Computed values

## Ba3InSe4Cl [I4/mcm], neutral Ba vacancy (9-fold site), 36-atom cell, from the pure elements
DFT-PBEsol results
defect formation energy: 6.2 eV

## Au$_{4}$LaBa [P6/mmm]
MACE-MPA-0 (machine-learned potential) results
remark: without LO-TO splitting
highest phonon wavenumber at q = 0 (without LO–TO splitting): 109 1/cm

## Ga$_{5}$InPAs$_{5}$ [P2], $\mathrm{Cd_{Ga}}$ (site 2 of 3), site fraction 1/10
DFT-r2SCAN results
substitution energy: 1.1 eV

## OsClBr$_{3}$ [Cc], $\mathrm{Fe_{Os}}$, site fraction 1/6
DFT-HSE06 results
calculated largest spacing between adjacent energy levels near the Fermi level: 0.418 eV
calculated occupied-unoccupied gap: 0.418 eV
net magnetic moment of the simulation cell (spin only): 16 Bohr magnetons
largest local spin magnetic moment μ$_{spin}$: 3.986 Bohr magnetons

## SnAu$_{2}$SrS$_{4}$ (010) [I222], thickness t = 19.0 Å
HSE03 results
CBM depth below vacuum: 4.0 eV

## Si$_{7}$C$_{4}$Ge$_{3}$ [R3], neutral $\mathrm{V_{C}}$ (site 2 of 2), 42-atom host supercell
DFT-HSE06 results
calculated largest spacing between adjacent energy levels near the Fermi level: 0.726 eV
calculated occupied-unoccupied gap: 0.000 eV

## Mo3VSe3Te5 [P3m1], neutral V-on-Se antisite (site 1 of 3), 36-atom cell
r2SCAN+rVV10 results
remark: doubtful
N(E) within ~0.4 eV of E$_{F}$: 0.182 states/eV per atom
spin polarization near the Fermi level: -8.27 %
net magnetic moment of the simulation cell (spin only): 2.001 Bohr magnetons
largest local spin magnetic moment μ$_{spin}$: 2.191 Bohr magnetons

## RuCoNi6Si8 [Pm]
DFT-PBEsol results
N(E) within ~0.4 eV of E$_{F}$: 0.297 states/eV per atom

## MgGe2O3 [C2/m]
DFT (LDA) results
E$_{form}$: -1.8 eV/atom

## Ga$_{3}$Nb$_{4}$Ta [C2/c]
MS-PBEl results
N(E) within ~0.4 eV of E$_{F}$: 0.641 states/eV per atom

## SnPd$_{4}$Sr$_{2}$Sb$_{3}$ [P-4m2], neutral $\mathrm{V_{Sb}}$ (4-fold site), pure-element reservoirs, 30-atom supercell
DFT-r2SCAN results
defect formation energy: 1.7 eV

## AgCo$_{3}$ (11-20) [P-6m2], thickness t = 3.9 Å
DFT-r2SCAN results
surface energy γ: 1.8 J/m2